ordered Mg₀.₂₅Zn₀.₇₅Se in P4̄3m, cubic, Agᵢ, an ordered alloy | HSE06 hybrid DFT | Ag–Se nearest-neighbour bond length for charge +1 2.61 angstrom